| Formula | Symmetry | Case | Functional | Remark | Result |
|---|---|---|---|---|---|
| Hf5BN4 | I4/m | O atom occupying a N lattice site, site fraction 1/12 | r2SCAN | - | lattice parameter a 7.265 Å; unit-cell edge length c 4.570 Å; mean dopant–neighbour distance over the 6 closest atoms 2.365 Å; relative change in volume per atom 0.164 % |
| α-cristobalite GeO2 | P41212 | W substituting for Ge, 1 in 8 | r2SCAN | - | lattice parameter a 4.976 Å; unit-cell edge length c 7.380 Å; mean dopant–neighbour distance over the 4 closest atoms 1.914 Å; relative change in volume per atom 2.753 % |
| BaSr8Ca4 | - | (100)-cut slab, ~7 Å thick, indexed on the ordered crystal's axes | PBEsol | - | lattice parameter a 5.828 Å; lattice parameter b 14.76 Å; mean nearest-neighbour distance 3.942 Å; thickness t measured between outermost atomic centres 6.666 Å |
| Ta4WTiC6 | P3m1 | Zr substituting for Ta (site 2 of 4), 1 in 16 | r2SCAN | - | lattice parameter a 3.138 Å; unit-cell edge length c 15.34 Å; mean dopant–neighbour distance over the 6 closest atoms 2.273 Å; relative change in volume per atom 0.634 % |
| KAuTe2 | P4/mbm | Sb atom occupying a Te lattice site, site fraction 1/16 | HSE06 | - | lattice parameter a 8.287 Å; unit-cell edge length c 4.016 Å; mean dopant–neighbour distance over the 2 closest atoms 2.649 Å; relative change in volume per atom -0.196 % |
| Cs2IrPdO6 | P-3m1 | - | r2SCAN | not the ground state | lattice parameter a 6.367 Å; unit-cell edge length c 5.273 Å |
| MnRhPt6 | I4/mmm | Ag atom occupying a Rh lattice site, site fraction 1/4 | PBEsol | - | lattice parameter a 5.503 Å; unit-cell edge length c 7.768 Å; mean dopant–neighbour distance over the 12 closest atoms 2.777 Å; relative change in volume per atom 0.622 % |
| Sr3Cd2P4 | C2/m | Ge atom occupying a P lattice site (8-fold site), site fraction 1/16 | r2SCAN | - | lattice parameter a 16.15 Å; lattice parameter b 4.343 Å; unit-cell edge length c 6.955 Å; mean distance between the dopant and the closest atom 2.352 Å; relative change in volume per atom 0.734 % |